{"compound": "rhombohedral Ga2Pd4MgLa", "space_group": "R-3m", "method": "r2SCAN", "shear modulus [GPa]": 29.8, "Young's modulus [GPa]": 81.8, "Poisson ratio": 0.37, "density [g/cm³]": 8.47, "hydrostatic bulk modulus [GPa]": 106, "universal anisotropy index": 0.74}
{"compound": "G-phase Co16Hf6Ge7", "method": "r2SCAN", "shear modulus [GPa]": 108, "Young's modulus [GPa]": 271, "Poisson ratio": 0.26, "density [g/cm³]": 11, "hydrostatic bulk modulus [GPa]": 187, "universal anisotropy index": 0.00}
{"compound": "tetragonal Zn8Rh4Ca", "space_group": "I4/mmm", "method": "r2SCAN", "shear modulus [GPa]": 52.5, "Young's modulus [GPa]": 137, "Poisson ratio": 0.31, "density [g/cm³]": 8.06, "hydrostatic bulk modulus [GPa]": 119, "universal anisotropy index": 1.1}
{"compound": "Y3IrAu2In3", "space_group": "P-62m", "method": "r2SCAN", "shear modulus [GPa]": 41.3, "Young's modulus [GPa]": 109, "Poisson ratio": 0.32, "density [g/cm³]": 9.90, "hydrostatic bulk modulus [GPa]": 99.7, "universal anisotropy index": 0.59}